| Crystal | Case | Functional | Remark | Result |
|---|---|---|---|---|
| amorphous In-Zn mixed oxide with a molar In-to-Zn ratio of 1:5 | O vacancy (charge +2) | r2SCAN meta-GGA | not checked against measurements; a learned potential made the glass; with the core hole its sign may differ; some sites aren't minima in HSE06; some sites include a lasting rearrangement of the glass | 1σ dispersion of the initial-state O 1s binding energy shift among 25 sites, averaged per site over O within 4 Å of the defect, relative to the same atoms without the defect 0.13 eV |
| In-Ga-Zn oxide (amorphous, 1:2:1 metal atomic ratio) | O vacancy holding two H (charge +2) | r2SCAN meta-GGA | not checked against measurements; a learned potential made the glass; with the core hole its sign may differ; some sites include a lasting rearrangement of the glass | site-to-site 1σ variation in the initial-state O 1s CLS for 8 sites, each an average over O within 4 Å of the defect other than hydroxyl O, relative to the same atoms without the defect 0.09 eV |
| In-Ga-Zn oxide (amorphous, 2:1:3 metal atomic ratio) | interstitial H (charge -1) | r2SCAN meta-GGA | not checked against measurements; a learned potential made the glass; with the core hole its sign may differ; some sites aren't minima in HSE06; some sites include a lasting rearrangement of the glass; most sites probably have a lower form | 1σ dispersion of the initial-state O 1s binding energy shift among 28 sites, averaged per site over O within 4 Å of the defect, relative to the same atoms without the defect 0.09 eV |